Within r²SCAN, orthorhombic Au1 Ga1 S2 [Fdd2, orthorhombic] is found to have a hole effective mass along [001] of 1.1 mₑ, a hole effective mass along the b axis of 1.4 mₑ and an effective hole mass parallel to a of 1.5 mₑ.

triclinic C18H14CuN8O8S2 [P-1, triclinic] was studied in r2SCAN+rVV10, where its effective mass of holes at 3° to the b-axis equals 4.2 mₑ and its effective hole mass along a direction 13° from the a axis equals 13 mₑ.

trigonal Cs3 H6 K1 Tl2 [P-3m1, trigonal] was studied in r2SCAN+rVV10, where its basal-plane hole effective mass equals 1.3 mₑ and its hole effective mass along [001] equals 0.31 mₑ.

rhombohedral O9 Rh2 Sr3 [R-3c, rhombohedral] was studied in r²SCAN, where its basal-plane hole effective mass equals 9.4 mₑ and its hole effective mass along [001] equals 2.5 mₑ.

Within r2SCAN+rVV10, triclinic C16H14N2O3S2 [P-1, triclinic] is found to have an effective hole mass parallel to a of 2.9 mₑ.

Within r²SCAN, monoclinic Cd1 Cl9 Cu7 K1 O8 Se2 [C2/m, monoclinic] is found to have a hole effective mass along the b axis of 2.5 mₑ and an effective hole mass parallel to a of 6.1 mₑ.

Within r2SCAN+rVV10, monoclinic Ca2 Cs3 Np1 Se6 [C2/m, monoclinic] is found to have an effective hole mass parallel to a of 2.1 mₑ and a hole effective mass along the b axis of 40 mₑ.

rhombohedral Ag3 Cl8 Hg1 Na3 [R-3m, rhombohedral] was studied in r²SCAN, where its basal-plane hole effective mass equals 5.3 mₑ and its hole effective mass along [001] equals 2.6 mₑ.

Tl2UCl5F [Cm] was studied in r2SCAN+rVV10, where its hole effective mass along the b axis equals 15 mₑ and its hole effective mass at 19 degrees from the direction perpendicular to the bc plane equals 39 mₑ.

triclinic C20H22CuO4 [P-1, triclinic] was studied in r2SCAN+rVV10, where its effective hole mass parallel to a equals 0.97 mₑ.

Within r²SCAN, tetragonal Ge5 Nb4 Pt5 [I-4, tetragonal] is found to have a basal-plane hole effective mass of 4.7 mₑ and a hole effective mass along [001] of 0.90 mₑ.

monoclinic Br1 F5 Sn3 [P21/c, monoclinic] was studied in r²SCAN, where its hole effective mass at 4 degrees from the direction perpendicular to the bc plane equals 1.1 mₑ, its hole effective mass along the b axis equals 4.2 mₑ and its hole effective mass at 4° from the c axis equals 4.4 mₑ.

trigonal Br6 Na1 Np1 Sr1 [P-31c, trigonal] was studied in r2SCAN+rVV10, where its hole effective mass along [001] equals 49 mₑ.

orthorhombic Bi3 I2 K1 O4 [Amm2, orthorhombic] was studied in r²SCAN, where its hole effective mass along the b axis equals 0.73 mₑ and its effective hole mass parallel to a equals 0.77 mₑ.

Within r2SCAN+rVV10, tetragonal In2 Po4 Ra1 [I422, tetragonal] is found to have a basal-plane hole effective mass of 1.2 mₑ and a hole effective mass along [001] of 0.11 mₑ.

Y3BO6 [Cmc21] was studied in r²SCAN, where its hole effective mass along [001] equals 0.68 mₑ, its hole effective mass along the b axis equals 5.3 mₑ and its effective hole mass parallel to a equals 8.9 mₑ.